First-principles data

* clean W(110), reaction [C4H9S]* + Mo(MeCp)(CO)2(NO) → MeCp* + [C4H9S]Mo(CO)2(NO) (Mo(MeCp)(CO)2(NO) = dicarbonyl(methylcyclopentadienyl)(nitrosyl)molybdenum) at a full inhibitor layer of butanethiol (bound by BuSH → C4H9S* + ½ H2; 6.1 per nm²), less one molecule per cell,, 1.48 nm² surface unit cell, gas-phase pressure of 10 Pa: transition-state theory on r2SCAN+rVV10 (remark: not checked against measurements; from a constrained structure, not a true saddle; the final products' energy is unknown; the reference layer relaxed to a lower form; with estimated vibrations) log10(r_net / s⁻¹) per site at 150 °C, competing reactions neglected -32.4, log10(r_net / s⁻¹) per site at 250 °C, competing reactions neglected -27.2, log10(r_net / s⁻¹) per site at 350 °C, competing reactions neglected -23.7
* amorphous HfO2 surface bearing 6.7 OH groups per nm², reaction HfCl4 → HfCl3* + Cl* at a full inhibitor layer of dichlorodimethylsilane (bound by SiMe2Cl2 + H* → SiC2H6Cl* + HCl; 3.3 per nm²), 1.19 nm² surface unit cell, gas-phase pressure of 10 Pa: transition-state theory on HSE06-D3(BJ)//r2SCAN+rVV10 (remark: not checked against measurements; an unconfirmed saddle; one patch of a glass that a learned potential made; the product can fall back, so it assumes a further step that takes 1 s; with estimated vibrations) log10(r_net / s⁻¹) per site at 150 °C, competing reactions neglected -18.6, log10(r_net / s⁻¹) per site at 250 °C, competing reactions neglected -17.7, log10(r_net / s⁻¹) per site at 350 °C, competing reactions neglected -17.0
* bare Ru(0001), reaction Ru(tmm)(CO)3 → Ru(tmm)(CO)3* (between the inhibitors; Ru(tmm)(CO)3 = tricarbonyl(trimethylenemethane)ruthenium) at a full inhibitor layer of (dimethylamino)dimethyl(octyl)silane (bound by SiMe2(nOct)(NMe2) → SiC12H28N* + ½ H2; 1.9 per nm²), less one molecule per cell,, 1.57 nm² cell, gas at 10 Pa: transition-state theory on optB88-vdW//r2SCAN+rVV10 (remark: not checked against measurements; from a constrained structure, not a true saddle; the reference layer relaxed to a lower form; the top may be a constrained point on the way into the layer; with estimated vibrations) log10(r_net / s⁻¹) per site at 150 °C, competing reactions neglected 0.0, log10(r_net / s⁻¹) per site at 250 °C, competing reactions neglected -0.2, log10(r_net / s⁻¹) per site at 350 °C, competing reactions neglected -0.2
* bare TiN(100), reaction RuO4 → RuO3* + O* at a full inhibitor layer of acetic acid (bound by AcOH → C2H3O2* + ½ H2; 5.6 per nm²), less one molecule per cell,, 1.78 nm² cell, gas at 10 Pa: transition-state theory on rev-vdW-DF2//r2SCAN+rVV10 (remark: not checked against measurements; an unconfirmed saddle; its electronic state is in doubt; the product can fall back, so it assumes a further step that takes 1 s; with estimated vibrations) log10(r_net / s⁻¹) per site at 150 °C, competing reactions neglected -7.3, log10(r_net / s⁻¹) per site at 250 °C, competing reactions neglected -5.8, log10(r_net / s⁻¹) per site at 350 °C, competing reactions neglected -4.7
* α-cristobalite SiO2(101) with 4.9 single silanols per nm², reaction O-H* + Hf(NEtMe)4 → O-Hf(NEtMe)3* + HNEtMe (Hf(NEtMe)4 = tetrakis(ethylmethylamido)hafnium), 1.63 nm² cell, gas at 10 Pa: transition-state theory on ωB97M-V//r2SCAN+rVV10 (remark: r2SCAN+rVV10 missed its lab check on sticking probabilities; an upper limit; no saddle was found) log10(r_net / s⁻¹) per site at 150 °C, competing reactions neglected 4.1, log10(r_net / s⁻¹) per site at 250 °C, competing reactions neglected 4.1, log10(r_net / s⁻¹) per site at 350 °C, competing reactions neglected 4.0, log10(r_net / s⁻¹) per site at 450 °C, competing reactions neglected 4.0
* clean Cu(111), reaction [C3H3N2]* + Ru(tmm)(CO)3 → [C3H3N2]Ru(tmm)(CO)2* + CO (Ru(tmm)(CO)3 = tricarbonyl(trimethylenemethane)ruthenium) at a full inhibitor layer of imidazole (bound by imidazole → C3H3N2* + ½ H2; 6.1 per nm²), less one molecule per cell,, 1.48 nm² surface unit cell, gas-phase pressure of 10 Pa: transition-state theory on r2SCAN+rVV10 (remark: not checked against measurements; a higher saddle may lie on the way; a spectator ligand has slipped on or left its metal; an unconfirmed saddle; the separated products may be too high; with estimated vibrations) log10(r_net / s⁻¹) per site at 150 °C, competing reactions neglected -22.7, log10(r_net / s⁻¹) per site at 250 °C, competing reactions neglected -18.6, log10(r_net / s⁻¹) per site at 350 °C, competing reactions neglected -15.7
* a-Si3N4 with an areal density of 4.3 per nm² for NH2 and 4.3 per nm² for NH, reaction N-H* + Hf(NMe2)4 → N-Hf(NMe2)3* + HNMe2 (Hf(NMe2)4 = tetrakis(dimethylamido)hafnium) at a full inhibitor layer of phenol (bound by phenol → C6H5O* + H*; 1.7 per nm²), less one molecule per cell,, 1.16 nm² surface unit cell, gas-phase pressure of 10 Pa: transition-state theory on r2SCAN+rVV10 (remark: not checked against measurements; its edge-sharing tetrahedra may be unusually reactive; one patch of a glass that a learned potential made; the slab has a lower form; with estimated vibrations) log10(r_net / s⁻¹) per site at 150 °C, competing reactions neglected 3.3, log10(r_net / s⁻¹) per site at 250 °C, competing reactions neglected 1.6, log10(r_net / s⁻¹) per site at 350 °C, competing reactions neglected 0.4